Calculations on an O atom (bonded to 2 In, 1 Ga and 1 Zn at 1.93 to 2.30 Å) in amorphous indium gallium zinc oxide with an atomic ratio of In:Ga:Zn = 2:2:1 (quenched, defect-free, sample ID 6) with HSE06 on r²SCAN geometries (remark: such values missed their lab check; a learned potential made the glass) yield an electric quadrupole coupling constant C_Q of the O-17 nucleus of 2.16 MHz.